Computed values

- Ca2SrTe3 (010) surface in Immm, t_film = 16.1 Å: SCAN+rVV10 calculated VBM–CBM gap 2.10 eV
- SiBiTe3 in P-31m: rVV10 cell volume per atom 34.5 Å³ per atom
- ordered In0.5Al0.5N in Pm, C_N (site 2 of 8), doped with 6.25% carbon: GGA-PBEsol (remark: doubtful: the k-mesh, or the interpolation on it, may be too coarse) total magnetization of the cell 0.498 μ_B, largest on-site spin moment 0.125 μ_B
- LaScTl2Se4 in P2/m: DFT-LDA calculated largest gap near E_F 0.711 eV, calculated E_gap (HOMO-LUMO) 0.711 eV
- Mg3PtAl3Ge2 in P-62m, (10-10) surface, 5.8 Å film: r2SCAN+SOC workfunction 4.15 eV
- TiZrHf2Se8 in C2/m: HSE06+D3 crystallographic density D_x 6.096 g/cc, mean NN distance 2.607 Å, lattice constant a 12.82 Å, b lattice parameter 7.405 Å, lattice parameter c 7.763 Å, conventional unit-cell parameter β 123.5 °
- WMo2CrN4 in P3m1, C substituting for N (site 5 of 8), 4.17% C: r²SCAN lattice constant a 2.815 Å, lattice parameter c 22.31 Å, average distance from the impurity site to the 6 nearest atoms 2.031 Å, volume change per atom 0.083 %
- CrFCl2 in Immm, S_Cl, 1 out of 16: r2SCAN+rVV10 total magnetization of the cell 1 μ_B, largest on-site spin moment 2.522 μ_B
- Ag2RbKO4 in Amm2: optPBE-vdW modulus of rigidity (Hill average) 13.40 GPa, modulus of elasticity (Hill average) 35.13 GPa, highest phonon frequency at q = 0 for the cell used in the calculation 556.4 cm⁻¹, Hill-averaged Poisson ratio 0.311, isotropic aggregate V_P 3.450 km s⁻¹, transverse acoustic velocity v_T in polycrystalline form 1.807 km s⁻¹
- GaZnAu4Sc2 (10-10) surface in R-3m, t_film = 6.6 Å: BEEF-vdW workfunction 4.17 eV
- Fe2Si in P-3m1, Sn substituting for Si, 1 in 12: r²SCAN (remark: doubtful) density of states within about 0.4 eV of the Fermi energy 0.450 states/eV per atom, spin polarisation near the Fermi level 23.81 %, total magnetization of the cell 24.48 μ_B, largest on-site spin moment 2.799 μ_B
- ZrSe2Cl2 in C2/m, ultrathin sheet, 2L: HSE12 calculated minimum direct energy gap 2.555 eV
- Ba2CdPoO6 in Fm-3m, I substituting for Po, 1 in 4: DFT-LDA (remark: doubtful: it includes the strain energy of another functional's geometry) energy of substitution -0.32 eV
- GaZr4GeC2 in P-6m2, Va_C^{0}, 32 atoms per supercell, pure elements as reference: BEEF-vdW (remark: doubtful: it includes the strain energy of another functional's geometry) defect formation enthalpy ΔH_f 3.10 eV
- ordered In0.2Ga0.8Sb in Imm2: r2SCANh strong optical absorption onset E_onset at 10 μm⁻¹ 1.875 eV, 589 nm reflectivity 44.58 %, refractive index n (λ = 193 nm) 0.955, optical constant k at λ = 193 nm 2.511
- Sr4SbTe3 in Pm-3m, Va_Te^{0}, 32-site supercell: HSE density of states within about 0.4 eV of the Fermi energy 0.413 states/eV per atom
- ordered Mo0.875W0.125N in C2/m: r2SCAN+D3(BJ)-ATM (remark: doubtful: it includes the strain energy of another functional's geometry) enthalpy of formation -0.51 eV/atom
- Ni5Mg (100) surface in Cmmm, t_film = 10.7 Å: r²SCAN workfunction 4.40 eV
- SnCs2Br3ClI2 in Fmm2: GGA-PBEsol calculated VBM–CBM gap 0.69 eV
- Si7C in Cm: GFN1-xTB (tight binding) density of states within about 0.4 eV of the Fermi energy 0.133 states/eV per atom
- ZnCo2Ge (110) surface in P4/mmm, t_film = 10.0 Å: optB86b-vdW workfunction 4.99 eV
- IrRuZrSc in F-43m, W_Sc, 1 out of 8: AM05 (remark: doubtful: it includes the strain energy of another functional's geometry) energy of substitution 2.88 eV
- BiNiHo in F-43m: v2-sregTM net magnetic moment μ 1.26 μB/atom
- PdPt2Si4 in R-3m, N_i^{0}, 28-site supercell: BLYP density of states within about 0.4 eV of the Fermi energy 0.329 states/eV per atom